{"formula": "γ′-trinickel aluminide", "case": "(110) biaxial strain, ε = +3.6%", "experiment": "unstrained Ni3Al (Pm-3m): saturation moment per atom 0.0563 μB (magnetization measurement)", "xc": "r2SCAN", "net spin moment [Bohr magnetons per atom]": 0.23}
{"formula": "rhombohedral BFO", "case": "(10-10) biaxial strain, ε = +2%", "experiment": "BiFeO3 (perovskite): saturation moment per atom 0.01 μB (in a saturating field, 5 K, weak ferromagnetism of canted antiferromagnet, epitaxial film, SQUID magnetometry)", "xc": "DSH", "net spin moment [Bohr magnetons per atom]": 0.00}
{"formula": "Ru-Co-Ag compound RuCo2Ag", "sg": "No. 156", "case": "at p = 6 GPa", "xc": "PBEsol+SOC", "net spin moment [Bohr magnetons per atom]": 0.73}
{"formula": "PbCrF6", "sg": "R-3", "xc": "HSE06", "net spin moment [Bohr magnetons per atom]": 0.25}
{"formula": "ZrVBr6", "sg": "P-31m", "case": "at 1.5 GPa", "xc": "r2SCAN+D3(BJ)-ATM", "net spin moment [Bohr magnetons per atom]": 0.00}
{"formula": "Ta-Ni-Co compound TaNiCo4", "sg": "No. 216", "xc": "LDA", "net spin moment [Bohr magnetons per atom]": 0.59}
{"formula": "TiCoRuCu", "sg": "F-43m", "xc": "PBEsol", "net spin moment [Bohr magnetons per atom]": 0.27}
{"formula": "Au-Rh compound AuRh", "sg": "No. 187", "case": "in the IrRh lattice", "xc": "PBEsol", "net spin moment [Bohr magnetons per atom]": 0.16}
{"formula": "dinickel silicide", "sg": "No. 225", "case": "in the Ir2Si lattice", "xc": "HSE06", "net spin moment [Bohr magnetons per atom]": 0.14}
{"formula": "Zr-Ti-Fe compound Zr2TiFe3", "sg": "No. 166", "xc": "r2SCAN", "remark": "doubtful", "net spin moment [Bohr magnetons per atom]": 0.62}
{"formula": "W-Co-Cu compound WCo2Cu", "sg": "No. 139", "case": "in the WRh2Cu lattice", "xc": "PBEsol+SOC", "net spin moment [Bohr magnetons per atom]": 0.00}
{"formula": "MoAlO4 (molybdenum aluminum oxide)", "sg": "No. 65", "case": "in the MoInO4 lattice", "xc": "r2SCAN+rVV10", "net spin moment [Bohr magnetons per atom]": 0.17}
{"formula": "VSn2Se4Te2", "sg": "No. 12", "xc": "r2SCAN+SOC", "remark": "not the ground state", "net spin moment [Bohr magnetons per atom]": 0.20}
{"formula": "Ti4NbCo", "sg": "P4/mmm", "case": "+4.5% shear strain between [001] and [100]", "xc": "r2SCAN", "net spin moment [Bohr magnetons per atom]": 0.08}
{"formula": "MnPtCu2", "sg": "I4/mmm", "case": "+4.5% uniaxial strain along [110], other dimensions held", "xc": "PBEsol", "net spin moment [Bohr magnetons per atom]": 1.03}
{"formula": "VGeO4", "sg": "No. 82", "case": "-2% [001] uniaxial strain", "xc": "r2SCAN", "net spin moment [Bohr magnetons per atom]": 0.17}
{"formula": "Mn-Al-Pb compound MnAlPb", "sg": "No. 62", "xc": "SCAN", "net spin moment [Bohr magnetons per atom]": 1.15}
{"formula": "Co-Pt compound CoPt8", "sg": "No. 139", "case": "(001) biaxial strain, ε = +0.75%", "xc": "PBEsol", "net spin moment [Bohr magnetons per atom]": 0.44}
{"formula": "Fe-Pb compound FePb2", "sg": "No. 136", "xc": "optB88-vdW", "remark": "not the ground state", "net spin moment [Bohr magnetons per atom]": 0.58}
{"formula": "Mn-Ni-Pt compound MnNi2Pt9", "sg": "No. 164", "xc": "PBEsol", "net spin moment [Bohr magnetons per atom]": 0.52}
{"formula": "Co-Ni compound Co3Ni", "sg": "No. 221", "case": "at p = 1.5 GPa", "xc": "revTPSS", "net spin moment [Bohr magnetons per atom]": 1.41}
{"formula": "ThCr2Si2-type GdIr2Si2", "case": "(001) biaxial strain, ε = +2%", "xc": "PBEsol", "net spin moment [Bohr magnetons per atom]": 0.00}
{"formula": "VInF3 (vanadium indium fluoride)", "sg": "No. 221", "case": "(111) biaxial strain, ε = -3%", "xc": "LDA (VWN)", "net spin moment [Bohr magnetons per atom]": 0.00}
{"formula": "Ni-Pt-Au compound Ni3PtAu4", "sg": "No. 166", "xc": "r2SCAN", "net spin moment [Bohr magnetons per atom]": 0.31}
{"formula": "Co4Al3Ge (cobalt aluminum germanide)", "sg": "No. 123", "xc": "r2SCAN", "net spin moment [Bohr magnetons per atom]": 0.21}
{"formula": "La2Mn2O3Te2", "sg": "No. 139", "case": "(100) biaxial strain, ε = -0.8%", "xc": "HSE06", "net spin moment [Bohr magnetons per atom]": 0.00}
{"formula": "MnIr2Al3", "sg": "P4/mmm", "xc": "LDA", "net spin moment [Bohr magnetons per atom]": 0.25}
{"formula": "K2CoF2Br2", "sg": "C2/m", "xc": "PBEsol+SOC", "net spin moment [Bohr magnetons per atom]": 0.43}
{"formula": "gamma′-tetracobalt nitride", "case": "(111) biaxial strain, ε = +1.5%", "xc": "r2SCAN+SOC", "net spin moment [Bohr magnetons per atom]": 1.35}
{"formula": "Ti-Cr-Ni-Al compound TiCrNiAl", "sg": "No. 216", "xc": "PBEsol", "net spin moment [Bohr magnetons per atom]": 0.27}
{"formula": "Sc-Nb-Mn compound ScNb2Mn3", "sg": "No. 123", "xc": "HSE12s", "remark": "doubtful: the run may have ended in a false, metastable or unconverged electronic or spin state", "net spin moment [Bohr magnetons per atom]": 0.59}
{"formula": "Mn-Rh compound MnRh", "sg": "No. 221", "xc": "AM05", "net spin moment [Bohr magnetons per atom]": 2.02}